interstitial H near the interface of SiO2 on GaN(1-100), 1.3 Å into the GaN from interface 2, bonded to 1 N at charge +1, bonded to 3 Ga at charge -1
functional: TASK
remark: one site in one model; a metastable level in HSE06; the H stays a proton, with its electrons on the stack's own atoms; its depth differs with its charge; the same calculation in HSE06 missed its lab check
Fermi level position above the GaN VBM where the stable charge state changes between 0 and -1: 2.41 eV